Computed values

At the PET-OMAD-S (machine-learned potential) level, ScBiS3 (R3c) (-1.6% uniaxial strain along [1-100]) shows an atomic volume of 23.3 A^3/atom.

At the PBEsol0 level, NaGdSe2 (R-3m) (-2.4% biaxial strain in the (0001) plane, other dimensions held) shows a magnetic moment per atom of 1.75 μB/atom.

At the HSE level, IrTi2 (I4/mcm) (cell parameters taken from Zr2Ir) shows a theoretical band gap of 0.00 eV.

According to r²SCAN, WPbSrO6 (P312) has a theoretical band gap of 1.91 eV.

At the GGA-PBEsol level, SiPtO4 (P2/m) shows a transverse sound velocity v_t of the polycrystalline aggregate of 3.789 km/s and a Debye temperature from elastic constants of 598.8 K.

According to GGA-PBEsol, SnMgSeO6 (P312) has a theoretical E_g^dir of 1.889 eV.

At the GGA-PBEsol level, GaAlB2P4 (Pm) (-0.8% biaxial strain in the (100) plane) shows an atomic volume of 15.5 A^3/atom.

At the HSEsol level, InCrCu2O4 (C2/m) (remark: not the ground state) shows a theoretical band gap of 2.13 eV.

According to PBEsol+D3(BJ), CdKP (P6_3/mmc) has a Debye temperature from elastic constants of 285.4 K.

According to GGA-PBEsol, AlNaS2 (P-4m2) has an effective mass of electrons of 0.28 mₑ.

At the r²SCAN level, HgAg2SiTe2Se2 (Pc) shows an effective mass of electrons of 0.12 mₑ.

According to LDA, O3-NaCoO2 (R-3m) (-2% biaxial strain in the (0001) plane) has an atomic volume of 8.7 A^3/atom.

According to rigid-ion Morse (force field), CaSrO2 (Pnma) has a shear modulus (VRH average) of 32.70 GPa, a polycrystalline Young's modulus (Hill) of 86.52 GPa, a ν_H of 0.323, an aggregate compressional wave velocity V_P of 5.479 km/s, a transverse sound velocity v_t of the polycrystalline aggregate of 2.803 km/s and a Debye temperature from elastic constants of 371.6 K.

At the GGA-PBEsol level, RuKF6 (R-3) shows a theoretical band gap of 1.32 eV.

At the HISS+SOC level, Al4InN2P3 (R3m) (+1% equibiaxial strain in (10-10)) shows a theoretical band gap of 0.96 eV.

At the MACE-MPA-0+D3(BJ) (machine-learned potential) level, Zn3Cd2S4Se (I-4m2) shows a shear modulus (VRH average) of 17.62 GPa, a polycrystalline Young's modulus (Hill) of 48.59 GPa, a C11 of 105.0 GPa, a C12 of 34.40 GPa, a C13 of 59.23 GPa and a C33 of 86.30 GPa.